{"formula": "AlB2-type chromium diboride", "sg": "P6/mmm, No. 191", "experimental value": "band gap = 0 eV (a metal, no gap)", "xc": "GGA-PBE", "calculated VBM–CBM gap [eV]": 0.00}
{"formula": "In4Te2SeS", "sg": "P3m1, No. 156", "case": "(0001) biaxial strain, ε = -1%", "xc": "CHGNet 0.3.0+D3(BJ) (machine-learned potential)", "remark": "doubtful: it relaxed to a cell whose proportions differ from the given one's by over 8%", "E_strain [meV/atom]": 0.501, "mean in-plane stress σ∥ (positive = tensile) [GPa]": -0.263}
{"formula": "Na6SiTe", "sg": "P-6m2", "xc": "GGA-PBE", "crystal density [g/cm^3]": 2.081, "mean NN distance [angstrom]": 2.953, "lattice parameter a [angstrom]": 5.312, "c lattice constant [angstrom]": 9.588, "average of the 2 shortest interatomic distances from the Si site [angstrom]": 2.886}
{"formula": "MoRu", "sg": "P-6m2", "xc": "vdW-DF-cx", "density of electronic states g(E) within roughly 0.2 eV on either side of the Fermi level [states/eV per atom]": 0.904, "Fermi-surface average of vF [10⁵ m/s]": 5.085, "energy relative to the P-3m1 phase [meV/atom]": -57.93}